Simulation summary

DFT (PBEsol) run on PdNiAuIn2 (space group P3m1, #156) finished: stiffness matrix element C33 = 258.1 GPa, stiffness matrix element C44 = 30.93 GPa, VRH Poisson's ratio = 0.359, aggregate compressional wave velocity V_P = 4.040 km s⁻¹, transverse sound velocity v_t of the polycrystalline aggregate = 1.896 km s⁻¹, elastic Debye temperature θ_D = 244.0 K
DFT (PBEsol) run on Sc3PdSn2 (space group P4/mmm, #123) finished: stiffness matrix element C33 = 125.2 GPa, stiffness matrix element C44 = 36.01 GPa, VRH Poisson's ratio = 0.350, aggregate compressional wave velocity V_P = 4.387 km s⁻¹, transverse sound velocity v_t of the polycrystalline aggregate = 2.110 km s⁻¹, elastic Debye temperature θ_D = 258.1 K
DFT (PBEsol) run on CdSb2 (space group P-3m1, #164) finished: stiffness matrix element C33 = 66.53 GPa, stiffness matrix element C44 = 28.61 GPa, VRH Poisson's ratio = 0.324, aggregate compressional wave velocity V_P = 3.278 km s⁻¹, transverse sound velocity v_t of the polycrystalline aggregate = 1.674 km s⁻¹, elastic Debye temperature θ_D = 185.9 K
DFT (PBEsol) run on MgLaAg2 (space group P6_3/mmc, #194) finished: stiffness matrix element C33 = 98.37 GPa, stiffness matrix element C44 = 25.51 GPa, VRH Poisson's ratio = 0.337, aggregate compressional wave velocity V_P = 3.759 km s⁻¹, transverse sound velocity v_t of the polycrystalline aggregate = 1.865 km s⁻¹, elastic Debye temperature θ_D = 218.6 K
DFT (PBEsol) run on SrAgZnSi2 (space group I-4m2, #119) finished: stiffness matrix element C33 = 156.7 GPa, stiffness matrix element C44 = 63.14 GPa, VRH Poisson's ratio = 0.230, aggregate compressional wave velocity V_P = 5.180 km s⁻¹, transverse sound velocity v_t of the polycrystalline aggregate = 3.069 km s⁻¹, elastic Debye temperature θ_D = 379.5 K
DFT (PBEsol) run on Y2RhGa3 (space group P63/mmc) finished: stiffness matrix element C33 = 219.6 GPa, stiffness matrix element C44 = 72.53 GPa, VRH Poisson's ratio = 0.256, aggregate compressional wave velocity V_P = 5.003 km s⁻¹, transverse sound velocity v_t of the polycrystalline aggregate = 2.867 km s⁻¹, elastic Debye temperature θ_D = 360.3 K
HSE06 hybrid DFT run on SrNiGa3 (space group I4mm) finished: stiffness matrix element C33 = 109.1 GPa, stiffness matrix element C44 = 40.96 GPa, VRH Poisson's ratio = 0.277
DFT (PBEsol) run on BaIr8P4 (space group I4/m, #87) finished: stiffness matrix element C33 = 294.6 GPa, stiffness matrix element C44 = 113.0 GPa, VRH Poisson's ratio = 0.328, aggregate compressional wave velocity V_P = 4.935 km s⁻¹, transverse sound velocity v_t of the polycrystalline aggregate = 2.495 km s⁻¹, elastic Debye temperature θ_D = 329.0 K
DFT (PBEsol) run on Hf2PtNiSi2 (space group R3m, #160) finished: stiffness matrix element C33 = 288.6 GPa, stiffness matrix element C44 = 76.71 GPa, VRH Poisson's ratio = 0.300, aggregate compressional wave velocity V_P = 5.018 km s⁻¹, transverse sound velocity v_t of the polycrystalline aggregate = 2.683 km s⁻¹, elastic Debye temperature θ_D = 346.5 K
DFT (PBEsol) run on Ti2Co3Ir3 (space group R-3m) finished: stiffness matrix element C33 = 543.2 GPa, stiffness matrix element C44 = 125.3 GPa, VRH Poisson's ratio = 0.273, aggregate compressional wave velocity V_P = 5.892 km s⁻¹, transverse sound velocity v_t of the polycrystalline aggregate = 3.290 km s⁻¹, elastic Debye temperature θ_D = 466.7 K
AM05 run on CsRbI2Cl12 (space group R-3m, #166) finished: stiffness matrix element C33 = 25.26 GPa, stiffness matrix element C44 = 1.78 GPa, max. Γ phonon freq. (computed cell) = 277.3 cm-1, energy relative to the composition-weighted average of CsICl6 and RbICl6 in their R-3m forms = -0.164 meV per atom, VRH Poisson's ratio = 0.338, aggregate compressional wave velocity V_P = 1.875 km s⁻¹
DFT (PBEsol) run on NbRh3In2 (space group P4/mmm) finished: stiffness matrix element C33 = 256.2 GPa, stiffness matrix element C44 = 102.9 GPa, VRH Poisson's ratio = 0.326, aggregate compressional wave velocity V_P = 5.188 km s⁻¹, transverse sound velocity v_t of the polycrystalline aggregate = 2.638 km s⁻¹, elastic Debye temperature θ_D = 349.8 K